DFT results

r²SCAN gives Sc4Si3 in I-43d an interband ε2 (3 eV) of 14 and an interband ε2 (5 eV) of 6.9.